First-principles data

Cu2Mg5Ca(010) (Immm), 4.1 Å film
functional: DFT-r2SCAN
mean distance to the closest neighbouring atom: 2.719 angstrom
distance between the top and bottom atomic planes of the slab: 2.937 angstrom
closest atom–atom distance: 2.646 angstrom